PBEsol+SOC gives RuFeSc2 [No. 123] (remark: doubtful: the cell and its end members may not have kept one structure) an energy of mixing from ScFe and ScRu in the Pm-3m structure of 0.067 meV/atom.